DFT results

| Formula | Symmetry | Case | Functional | Remark | EA [eV] | measured |
|---|---|---|---|---|---|---|
| Al1 As2 Ga2 Sb1(11-20) surface | #156 | 8.3 Å film | PBE+D3(BJ) | - | 3.97 | - |
| SnGeBi4Te8 | C2/m | sheet, 1 layer | rVV10 | - | 4.49 | - |
| InGaAlAs3 | Imm2 | (010) surface, 8.2 Å film | GGA-PBEsol | - | 4.10 | - |
| Te1 Yb1 | - | slab model of the (001) surface, about 12 Å thick, with Pb for the outermost Yb | r²SCAN | 4f levels left out | 3.36 | - |
| Cl1 K1 | - | slab model of the (110) surface, about 8 Å thick, with Rb for the outermost K | GGA-PBE | - | 1.17 | - |
| Ba2 O6 Ta1 Y1(110) surface | #225 | 11.9 Å film | GGA-PBEsol | - | 2.74 | - |
| Al1 N1(001) surface | #225 | 10.1 Å film | GGA-PBEsol | - | 1.47 | Al1 N1 (phase not stated): electron affinity = 1.9 eV (clean surface, approximate) |
| Hf2TiS6 | C2/m | sheet, 2 layers | GGA-PBE | - | 5.70 | - |